Computed values

r²SCAN run on AuScGeO₅ in #51 finished: ρ_calc = 5.58 g cm⁻³, energy above the convex hull of competing phases = 67 meV/atom, atomisation energy per atom = 5.08 eV atom⁻¹
r2SCAN+U run on Cu2MnTiO6 in P1 finished: ρ_calc = 5.42 g cm⁻³, energy above the convex hull of competing phases = 107 meV/atom
r²SCAN run on Ti3Ta3N5 in P63mc finished: ρ_calc = 10.63 g cm⁻³, energy above the convex hull of competing phases = 39 meV/atom, atomisation energy per atom = 7.17 eV atom⁻¹, DOS at the Fermi level = 0.33 per eV per atom
r²SCAN run on Lu₂Ta₅V₃Fe₂₀ in #119 finished: ρ_calc = 10.21 g cm⁻³, atomisation energy per atom = 5.24 eV atom⁻¹, DOS at the Fermi level = 0.933 per eV per atom